Computed values

[DFT (LDA)] Al4As4BN [R3m], keeping the Al4BNP4 lattice: mean density of states in a window of roughly ±0.2 eV centred on EF = 0.064 states/eV per atom
[DFT-r2SCAN] La2SSe3Tl2 [P3m1], keeping the Y2Tl2SSe3 lattice: total (electronic + ionic) dielectric constant = 18.3
[MACE-MPA-0 (machine-learned potential)] Ru3Zr5 [P4/mmm]: lowest zone-center optical phonon frequency (negative if imaginary) = 51.52 cm⁻¹
[MACE-MPA-0 (machine-learned potential)] Fe3PbSb2 [P-6m2]: lowest zone-center optical phonon frequency (negative if imaginary) = 64.14 cm⁻¹
[RS-DDH] Al2ILiS3 [Cm]: calculated minimum direct band gap = 3.908 eV
[rVV10] C6N6O3 [P63/m]: CBM effective mass = 2.78 m₀
[DFT-r2SCAN] MgZr3N [Pmmm], -3.6% biaxial strain in the (100) plane: mean atomic volume = 18.1 Å3/atom
[SCAN+rVV10] AgCdCuSe4Si [I-4]: mean atomic volume = 23.5 Å3/atom
[DFT-HSE06] CdHfN2 [R-3m], keeping the MgHfN2 lattice: mean nearest-neighbour distance = 2.195 Å, Cd-site bond length averaged over the 6 nearest neighbours = 2.335 Å
[PET-OMAD-S (machine-learned potential)] In3O2 [R-3m] (remark: without LO-TO splitting): highest-frequency Γ mode without LO–TO splitting = 351 cm⁻¹
[vdW-DF2] Al3As2Bi2Ga [Cm]: formation energy per atom = -0.28 eV/atom
[TM] Al2C4Ta3Ti3 [P-3m1]: mean density of states in a window of roughly ±0.4 eV centred on EF = 0.304 states/eV per atom
[GAM] InBiTe2 [R-3m]: shear modulus (VRH average) = 14.38 GPa, Young's modulus E in the Hill approximation = 35.44 GPa, elastic modulus C11 = 47.69 GPa, elastic modulus C12 = 11.93 GPa, elastic modulus C13 = 13.77 GPa, elastic modulus C33 = 28.92 GPa
[DFT-r2SCAN] AlNb2W3 [R-3m], keeping the Nb2V3Al lattice: basal-plane resistivity due to electron-phonon scattering at room temperature = 13.22 μΩ·cm, c-axis resistivity due to electron-phonon scattering at room temperature = 15.45 μΩ·cm, total EPC strength λ = 0.281, mean free path of electrons at room temperature = 9.756 nm
[evGW0@PBEsol] Cl2FOP [P21/c], at 6 GPa: calculated minimum direct band gap = 9.048 eV
[DFT-PBEsol] Al3AsBP3 [Pmm2], under biaxial strain of +1.5% in the (001) plane (remark: doubtful): total (electronic + ionic) dielectric constant = 11.7
[DFT (LDA)] AgGaSTe [I212121] (remark: doubtful: it includes the strain energy of another functional's geometry): formation energy per atom = -0.36 eV/atom
[SCAN+rVV10] LiNOSi [Pmmn] (remark: doubtful): hole effective mass (harmonic mean over directions) = 0.693 m₀
[N12] Cs2LiYI6 [Fm-3m]: formation energy per atom = -1.38 eV/atom
[BEEF-vdW] MgNOSc [Pmma] (remark: without LO-TO splitting): highest-frequency Γ mode without LO–TO splitting = 572 cm⁻¹
[DFT-r2SCAN] AuClI2Na4 [P2/m]: total (electronic + ionic) dielectric constant = 7.6
[r2SCAN+D4] Cd2S2Se3Zn3 [R3m] (remark: without LO-TO splitting): highest-frequency Γ mode without LO–TO splitting = 329 cm⁻¹
[DFT (LDA)] ZrGa2 [P6/mmm], +3% shear strain between [0001] and [11-20] (remark: without LO-TO splitting): highest-frequency Γ mode without LO–TO splitting = 310 cm⁻¹
[vdW-DF2] AsBaGeRh2 [I4mm], +3% biaxial (001) strain at constant perpendicular cell length: mean density of states in a window of roughly ±0.2 eV centred on EF = 0.762 states/eV per atom, strain energy Es = 18.28 meV/atom, half-trace of the in-plane stress tensor (compression negative) = 3.634 GPa